Computed values

CoMn4N4 [I4/mmm] by r²SCAN (remark: the magnetic order is undecided) => maximum local magnetic moment 3.39 Bohr magnetons, saturation magnetization 0.14 T, Fermi-level spin polarization magnitude 33 %, min(E_non-FM) − EFM -20 meV per magnetic atom
Zr24AsO47 [P1] by r²SCAN => maximum local magnetic moment 0.30 Bohr magnetons, saturation magnetization 0.00 T, min(E_non-FM) − EFM -21 meV per magnetic atom
BrMn2Pd9 [P-4m2] by r²SCAN (remark: the magnetic order is undecided) => maximum local magnetic moment 4.20 Bohr magnetons, saturation magnetization 0.00 T, Fermi-level spin polarization magnitude 0.00 %, min(E_non-FM) − EFM -37 meV per magnetic atom
Nb3O6Y [R-3] by r²SCAN => maximum local magnetic moment 0.11 Bohr magnetons, saturation magnetization 0.00 T, min(E_non-FM) − EFM -11 meV per magnetic atom
Bi3Mn2SbSeS7 [Cm] by r2SCAN+rVV10 => maximum local magnetic moment 4.30 Bohr magnetons, saturation magnetization 0.00 T, min(E_non-FM) − EFM -16 meV per magnetic atom
copper aluminate [Imma] by r2SCAN+U => maximum local magnetic moment 0.72 Bohr magnetons, saturation magnetization 0.00 T, min(E_non-FM) − EFM -2.2 meV per magnetic atom
As7Fe2NiRhSb [P1] by r²SCAN => maximum local magnetic moment 1.28 Bohr magnetons, saturation magnetization 0.00 T, Fermi-level spin polarization magnitude 0.00 %, min(E_non-FM) − EFM -35 meV per magnetic atom
Al3Co2Fe3 [R3m] by r²SCAN => maximum local magnetic moment 2.89 Bohr magnetons, saturation magnetization 0.00 T, Fermi-level spin polarization magnitude 0.00 %, min(E_non-FM) − EFM -27 meV per magnetic atom
Co2GaAl [Fm-3m] by r2SCAN+rVV10 => maximum local magnetic moment 0.67 Bohr magnetons, saturation magnetization 0.00 T, Fermi-level spin polarization magnitude 0.00 %, min(E_non-FM) − EFM -30 meV per magnetic atom
As2Cs2NiTa [P-4m2] by r2SCAN+rVV10 => maximum local magnetic moment 0.09 Bohr magnetons, saturation magnetization 0.04 T, Fermi-level spin polarization magnitude 2 %
B2CrTa [Cmcm] by r²SCAN => maximum local magnetic moment 1.00 Bohr magnetons, saturation magnetization 0.00 T, Fermi-level spin polarization magnitude 0.00 %, min(E_non-FM) − EFM -5 meV per magnetic atom
Ag11AlAs3GdSe16 [Pm] by r2SCAN+rVV10 (remark: the magnetic order is undecided) => maximum local magnetic moment 6.99 Bohr magnetons, saturation magnetization 0.10 T, min(E_non-FM) − EFM -2 meV per magnetic atom
Fe3Ru [Fm-3m] by r²SCAN => maximum local magnetic moment 2.91 Bohr magnetons, saturation magnetization 2.17 T, Fermi-level spin polarization magnitude 3 %, min(E_non-FM) − EFM 48 meV per magnetic atom
Co2Ge3SbO12 [Cmm2] by r2SCAN+U => maximum local magnetic moment 0.90 Bohr magnetons, min(E_non-FM) − EFM -3 meV per magnetic atom
Ge30KMoSe24Te8 [Cm] by r2SCAN+rVV10 (remark: the magnetic order is undecided) => maximum local magnetic moment 2.07 Bohr magnetons, saturation magnetization 0.02 T, min(E_non-FM) − EFM 0.0 meV per magnetic atom
Ba5Fe5O48S12Tl2 [P-1] by r2SCAN+U (remark: the magnetic order is undecided) => maximum local magnetic moment 3.50 Bohr magnetons, saturation magnetization 0.05 T, min(E_non-FM) − EFM 0.0 meV per magnetic atom
Th2CmO6 [Immm] by r²SCAN => maximum local magnetic moment 5.88 Bohr magnetons, saturation magnetization 0.00 T, min(E_non-FM) − EFM -14 meV per magnetic atom
Gd2O2Se3V2 [C2/m] by r²SCAN => maximum local magnetic moment 6.83 Bohr magnetons, saturation magnetization 0.00 T, min(E_non-FM) − EFM -66 meV per magnetic atom
Ir3S2Te6 [R-3] by r²SCAN (remark: the magnetic order is undecided) => maximum local magnetic moment 0.20 Bohr magnetons, saturation magnetization 0.04 T, Fermi-level spin polarization magnitude 3 %, min(E_non-FM) − EFM 2 meV per magnetic atom
MnO6SrTe [P312] by r²SCAN => maximum local magnetic moment 2.50 Bohr magnetons, saturation magnetization 0.00 T, min(E_non-FM) − EFM -3 meV per magnetic atom
LiPb4GdTh6Cl36 [P3] by r2SCAN+rVV10 (remark: the magnetic order is undecided) => maximum local magnetic moment 6.95 Bohr magnetons, saturation magnetization 0.06 T, min(E_non-FM) − EFM 0.0 meV per magnetic atom
BiMnS4Sb [P21] by r2SCAN+rVV10 => maximum local magnetic moment 4.28 Bohr magnetons, saturation magnetization 0.00 T, min(E_non-FM) − EFM -16.2 meV per magnetic atom
Li2CuCl4 [Imma] by r2SCAN+rVV10 (remark: the magnetic order is undecided) => maximum local magnetic moment 0.60 Bohr magnetons, saturation magnetization 0.00 T, min(E_non-FM) − EFM -2 meV per magnetic atom
GaCrMo2O8 [Immm] by r2SCAN+U => maximum local magnetic moment 2.42 Bohr magnetons, saturation magnetization 0.46 T, min(E_non-FM) − EFM 1.9 meV per magnetic atom